amorphous SiO2 with 4.1×10¹⁴ OH/cm², reaction O-H* + MoO2Cl2 → O-MoO2Cl* + HCl at a full inhibitor layer of (dimethylamino)trimethylsilane (bound by SiMe3(NMe2) + H* → SiC3H9* + C2H7N; 2.8 per nm²), in-plane cell area 1.45 nm² by r2SCAN+rVV10 (remark: one patch of a glass that a learned potential made; the slab has a lower form) -> Bader charge of the reacting O atom at the transition state -1.40 e, Bader charge of the reacting H atom at the transition state 0.52 e, Bader charge of the reacting Mo atom at the transition state 2.54 e, Bader charge of the reacting Cl atom at the transition state -0.57 e